First-principles data

wurtzite Al0.67Sc0.33N(0001) film sandwiched between two Al(111) electrodes under short-circuit boundary conditions, 8 cation planes thick, ordered alloy with zigzag chains of the rarer cation, fcc Al strained to fit the film, abrupt single-domain model, polarized from bottom to top, with one N vacancy in the layer of cation plane 4 from the bottom, one per 55 Å², neutral cell, planes counted from the interface that the polarization points away from | r2SCAN+rVV10 (remark: not checked against measurements; an electrode reconstructed) | LDOS at E_F (cation plane 1) 0.049 per eV per cation | LDOS at E_F (cation plane 2) 0.0068 per eV per cation | LDOS at E_F (cation plane 3) 0.0016 per eV per cation | LDOS at E_F (cation plane 4) 0.0016 per eV per cation | LDOS at E_F (cation plane 5) 0.00031 per eV per cation | LDOS at E_F (cation plane 6) 0.00088 per eV per cation
a-InGaO (In:Ga = 1:5), Ga atom (neighbours O at 1.80, 1.83 and 1.85 Å; H at 1.71 Å; nearest metal Ga at 3.04 Å; 1.71 Å from the defect) at an O vacancy holding two H (charge +2; as one H on metal and a hydroxyl; the missing O was bonded to 3 Ga; nearest metals Ga at 1.9 Å, Ga at 1.9 Å, Ga at 3.1 Å, Ga at 3.8 Å and Ga at 3.9 Å) | LAK on r2SCAN geometries (remark: such values missed their lab check; a learned potential made the glass) | C_Q(⁷¹Ga) 20.1 MHz | quadrupolar asymmetry 0.56
alpha-gallium nitride, nearest-neighbor Al_Ga–Be_Ga pair, net spin 1 μB at charge 0 and 0 μB at charge -1 | HISS (remark: such barriers missed their lab check, and real ones can be far lower) | ΔE_b for electron capture, q = 0 (classical, from potential energy curves along the configuration coordinate) 1.88 eV
initially bare tetragonal SrTiO3(001), TiO2-ended, after replacing 7.4 O per nm² by 2 F each, reaction O(surface) + F2(g) → 2 F(surface) + 1/2 O2(g), 1.21 nm² cell | HSE06//r2SCAN+rVV10 (remark: not checked against measurements; a rebuilt layer, which a real surface needn't reach; the slab may be too thin) | mean differential reaction energy over the range from zero to this coverage -5.31 eV
zinc and hafnium co-doped AlN, hexagonal BN-like polymorph with planarity enforced, 16.7% and 16.7% of cation sites respectively, clamped to the wurtzite phase's (0001) plane at +3% biaxial strain, one quasi-random Al32Zn8Hf8N48 cell | r2SCAN+rVV10 | average QTAIM atomic charge of Al 2.52 e | average QTAIM atomic charge of Zn 1.13 e | average QTAIM atomic charge of Hf 2.34 e | average QTAIM atomic charge of N -2.26 e
Al2O3 (amorphous, bare surface), surface Al atom (bonded to 3 O, and to N of the adsorbate; 0.1 Å below the adsorbate-free surface's top heavy atom) beside intact adsorbed SiMe3(NMe2), coverage 0.90 per nm² | HSE06 ΔSCF on r2SCAN+rVV10 geometries (remark: its lab check passed, but had no case like this; one small patch, and a learned potential made the glass; at best metastable, as a reacted form is lower) | E_B(Al 2p3/2) − E_B(substrate Al 2p3/2) -0.99 eV
ordered Hf0.5Zr0.5O2 (Pc), nearest-neighbor F_O–Ga_Hf pair, polar orthorhombic phase, Hf and Zr in alternate (001) planes, charge +1, spin 1/2, on the O site with 2 Hf and 1 Zr at a mean 2.11 Å, about C1 symmetry, nucleus: F with 1 Hf at 2.08 Å and 1 Zr at 2.21 Å, part of the defect, 2.66 Å from the atom with the most spin | PBEsol on HSE06 geometries (remark: a lower, rearranged state exists; in a test radical the isotropic part was over 25% off the all-electron value) | isotropic ¹⁹F hyperfine coupling constant -6.94 MHz | ¹⁹F axial hyperfine parameter (A∥ − a_iso)/2 11.0 MHz
the gas-phase reaction MgCp(SiH3) → MgCp + SiH3 | a collision-limit estimate on PBE0-D3(BJ) (remark: not checked against measurements) | upper-limit estimate of log10(k_∞ / s⁻¹) at T = 200 °C -9.9 | upper-limit estimate of log10(k_∞ / s⁻¹) at T = 300 °C -5.1 | upper-limit estimate of log10(k_∞ / s⁻¹) at T = 400 °C -1.7
amorphous In2O3, O atom (bonded to 4 In; 3.96 Å from the defect) at an O vacancy (charge 0; the missing O was bonded to 4 In; nearest metals In at 1.7 Å, In at 2.0 Å, In at 2.3 Å, In at 2.7 Å and In at 3.4 Å) | r²SCAN (remark: such values missed their lab check; a learned potential made the glass) | ¹⁷O quadrupolar coupling constant C_Q -2.61 MHz | quadrupolar asymmetry 0.56
O-site N near the a-Al2O3/a-InGaZnO4 interface, 2.7 Å into the amorphous Al2O3 from interface 1 | TASK (remark: one site in one model; a metastable level in HSE06; includes a wider rearrangement of the stack; an unsure charge correction; its depth differs with its charge; the same calculation in HSE06 missed its lab check) | (+4/+3) charge transition level above the VBM of amorphous InGaZnO4 1.14 eV
antipolar o-Hf0.5Zr0.5O2 (Pbca) with 12.5% Ga cation substitution compensated by 3.12% vacancies on the O sublattice, clamped to the polar phase's (001) plane at -2% biaxial strain, in its own lowest orientation, one quasi-random Hf14Zr14Ga4O62 cell | r2SCAN+rVV10 | effective coordination number of O 3.3 | average length of bonds to O 2.113 Å
a-InGaO (In:Ga = 3:1), O atom (bonded to 2 In and 2 Ga at 2.00 to 2.16 Å), defect-free, quenched sample 6 | LAK on r2SCAN geometries (remark: such values missed their lab check; a learned potential made the glass) | ¹⁷O quadrupolar coupling constant C_Q -1.51 MHz
ruthenium monosilicide (RuSi) (Pm-3m), Co_Ru center | optB86b-vdW on r2SCAN geometries (remark: not checked against measurements; a structure wasn't relaxed in its final electronic state) | Co impurity formation energy, referenced to bulk Co and bulk Ru 0.84 eV
zinc-blende Si0.5Ge0.5, Co_Si center, an ordered alloy, charge 0, spin 1/2, about C3v symmetry, nucleus: Si with 4 Ge at 2.39 to 2.40 Å, 7.84 Å from the atom with the most spin, mean of 3 alike | HSE06 (remark: may be spin-contaminated) | site spin magnetisation (Voronoi-cell integration) 0.002 electrons | p-orbital spin population in the atom's PAW sphere 0.001 electrons
β-gallium oxide, nearest-neighbor Al_Ga–Li_Ga pair, charge +1, spin 3/2, on the Ga site with 4 O at a mean 1.84 Å and the Ga site with 6 O at a mean 2.00 Å, about C1 symmetry, nucleus: Al with 6 O at 1.87 to 2.02 Å, part of the defect, 1.94 Å from the atom with the most spin | DD-PBE0 on HSE06 geometries (remark: the ground state is unsure; the sign means little, as η is near 1) | quadrupole coupling constant C_Q(²⁷Al) 3.25 MHz
amorphous phase of In-Ga-Zn-O with 3:1:1 cation stoichiometry, In atom (bonded to 4 O; 3.47 Å from the defect) at interstitial H (charge +1; as a hydroxyl; nearest metals In at 2.4 Å, Zn at 2.5 Å, Zn at 2.6 Å, In at 2.6 Å and In at 2.6 Å) | LAK on r2SCAN geometries (remark: such values missed their lab check, which had only other elements; a learned potential made the glass) | ¹¹⁵In quadrupolar coupling constant C_Q -128 MHz